First-principles data

crystal	symmetry	system	functional	result
C1 Cu1 N1 S1	P6₃mc, no. 186	under biaxial strain of +1% in the (10-10) plane	PBEsol	lowest optical-branch frequency at the BZ center (negative for an imaginary mode) 34.14 1/cm; average high-frequency dielectric constant 5.022; long-wavelength index of refraction (isotropic average) 2.241
Ni1 Si2	P4/mmm, no. 123	-	PBEsol	lowest optical-branch frequency at the BZ center (negative for an imaginary mode) 178.8 1/cm
Ge1 S2	P2₁/c, no. 14	using the SiS₂ cell parameters	PET-OMAD-S+D3(BJ) (machine-learned potential)	lowest optical-branch frequency at the BZ center (negative for an imaginary mode) 61.54 1/cm
Na2MgSiTe4	I-42m	on the lattice of Na2MgSiSe4	vdW-DF2	lowest optical-branch frequency at the BZ center (negative for an imaginary mode) 69.35 1/cm
Al2 As2 In1 P1	Imm2, no. 44	-	r2SCAN	lowest optical-branch frequency at the BZ center (negative for an imaginary mode) 80.68 1/cm; isotropic average of the lattice thermal conductivity tensor at room temperature 27.44 W/m·K; mean phonon thermal conductivity κph at room temperature, excluding phonon-isotope scattering 27.49 W/m·K
Cu1 Sc4 Sn4 Zn3	Imm2, no. 44	-	PBEsol	lowest optical-branch frequency at the BZ center (negative for an imaginary mode) -76.36 1/cm
Cd1 In2 O6 Sn1	R3, no. 146	uniaxial strain ∥ [1-100]: +3%, transverse dimensions constant	r2SCAN	lowest optical-branch frequency at the BZ center (negative for an imaginary mode) 97.95 1/cm; average high-frequency dielectric constant 4.585; long-wavelength index of refraction (isotropic average) 2.141
Al1 In2 N5 Y2	R-3m, no. 166	-	HSE06	lowest optical-branch frequency at the BZ center (negative for an imaginary mode) 78.45 1/cm
Br4 Cs2 In1 Na1	P2/m, no. 10	-	PBEsol	lowest optical-branch frequency at the BZ center (negative for an imaginary mode) 20.46 1/cm; average high-frequency dielectric constant 3.384; long-wavelength index of refraction (isotropic average) 1.840
ordered Mg₀.₅Zn₀.₅Pd	Fm-3m, no. 225	-	PBEsol	lowest optical-branch frequency at the BZ center (negative for an imaginary mode) 132.4 1/cm
Ag5Sn2	P4/mmm	-	MACE-MPA-0 (machine-learned potential)	lowest optical-branch frequency at the BZ center (negative for an imaginary mode) 49.89 1/cm
Ag1 Eu1 F1 Se1	P4/nmm, no. 129	-	HSE06	lowest optical-branch frequency at the BZ center (negative for an imaginary mode) 44.65 1/cm